DFT results

DFT-PBE run on CsInTi2O6 (space group P4/mmm), on the lattice of CsInHf2O6 finished: mean distance to the nearest neighbour = 2.188 Å, mean distance from the Ti site to its 6 nearest neighbours = 2.083 Å
DFT-PBEsol run on MnFeNi2 (space group Pmmm), +2.25% shear strain between [001] and [010] finished: mean distance to the nearest neighbour = 2.454 Å, shortest distance from Fe to its first shell of neighbours = 2.460 Å, longest distance from Fe to its first shell of neighbours = 2.499 Å
DFT-PBE run on BiAsS3, sheet, on the lattice of BiSbS3 finished: mean distance to the nearest neighbour = 2.439 Å, height between the outermost atoms = 6.424 Å, mean distance from the As site to its 3 nearest neighbours = 2.392 Å
rev-vdW-DF2 run on ZnO (space group P4/mmm), -3% biaxial strain in the (001) plane, other dimensions held finished: mean distance to the nearest neighbour = 1.948 Å, shortest distance from O to its first shell of neighbours = 1.948 Å, longest distance from O to its first shell of neighbours = 1.948 Å
DFT-PBEsol run on ordered GaP0.6As0.4 (space group R3m, No. 160), +1% [0001] uniaxial strain, lateral dimensions fixed finished: mean distance to the nearest neighbour = 2.387 Å, shortest distance from P to its first shell of neighbours = 2.368 Å, longest distance from P to its first shell of neighbours = 2.385 Å
DFT-PBE run on MoSeTe, two-dimensional crystal, uniaxial strain ε_yy = +0.75%, y in-plane and ⊥ shortest lattice vector finished: mean distance to the nearest neighbour = 2.614 Å, height between the outermost atoms = 3.476 Å, shortest distance from Mo to its first shell of neighbours = 2.560 Å, longest distance from Mo to its first shell of neighbours = 2.729 Å, transverse strain in the plane = -0.165 %
DFT-r2SCAN run on BaSc2ZrO6 (space group P4/mmm, No. 123), in the BaAl2ZrO6 lattice finished: mean distance to the nearest neighbour = 2.010 Å, mean distance from the Sc site to its 6 nearest neighbours = 1.894 Å
DFT-PBEsol run on CdCO3 (space group Pnma, No. 62), in the SrCO3 lattice finished: mean distance to the nearest neighbour = 1.475 Å, mean distance from the Cd site to its 12 nearest neighbours = 2.715 Å